Simulation summary

DFT-PBEsol predicts that ZrAgSe2 in P-3m1, trigonal has a direction-averaged ρλ of 17.33 10⁻¹⁶ Ω m², a bulk resistivity × MFP, basal plane of 12.52 10⁻¹⁶ Ω m², a ρλ along the c-axis of 74.85 10⁻¹⁶ Ω m², a Hill-averaged Poisson ratio of 0.361, a speed of sound (longitudinal, polycrystalline) of 4.149 km s⁻¹ and a polycrystalline transverse sound velocity of 1.936 km s⁻¹.
PET-OMat-S (machine-learned potential) gives AuLaS2 in P2_1/m, monoclinic (remark: without LO-TO splitting) a maximum zone-center phonon frequency (no LO-TO splitting) of 374 cm⁻¹.
HISS gives AlGaIn2Sb3As in P1, triclinic a bulk elastic modulus of 58 GPa.
DFT-r2SCAN gives AlMgY in P-62m, hexagonal a ρ_calc of 3.321 g/cm3, an avg. NN distance rNN of 2.930 Å, a length of lattice vector a of 7.203 Å, a c-axis lattice parameter of 4.679 Å and a mean radius of the first coordination shell around the magnesium site of 3.012 Å.
DFT-r2SCAN gives Ba3B2Ti3O12 in P-62m, hexagonal ((0001)-plane biaxial strain: +1.6%) a calculated smallest direct gap of 2.968 eV.
DFT-HSE06 gives RbMgAs in P4/nmm (on the lattice of RbMgP) a calculated smallest direct gap of 2.202 eV.
HSE06+D3(BJ) gives La4Se3OAt4 in Cm an average electron effective mass of 1.04 m_e.
DFT-PBEsol predicts that Y2TeH4 in R-3m, rhombohedral has a bulk elastic modulus of 81 GPa.